Simulation summary

CH₃C(C)C(C)CH + O → CH₂C(C)C(C)CH + OH reaction with all species adsorbed on Ru(101̄1) by optB88-vdW//rev-vdW-DF2 (remark: the same calculation in rev-vdW-DF2 missed its lab check; the barrier may be too low, as DFT didn't follow the whole path) => activation barrier from the separately adsorbed reactants 1.29 eV
the reaction acac* + O* → CH3C(O)CHC(CH2)O* + OH* on Mo(321), acac: acetylacetonate by RPBE//rev-vdW-DF2 => activation barrier from the separately adsorbed reactants 1.04 eV